DFT results

pristine Cu(111), surface Cu atom (bonded to 9 Cu, and to C of the adsorbate; level with the adsorbate-free surface's top heavy atom; one of 5 alike) beside the adsorbed product of the step CCTBA → CO* + C11H10Co2O5* (CCTBA dissociates at its Co-C bond), coverage 1.14 per nm² by PBEsol ΔSCF on r2SCAN+rVV10 geometries (remark: its lab check passed, but had no case like this; the product may have lower forms) -> core-level Cu 2p3/2 binding energy (from the Fermi level, calibrated to one measured line) 933.06 eV, core-level Cu 2p3/2 binding-energy shift (relative to the substrate's own line) 0.25 eV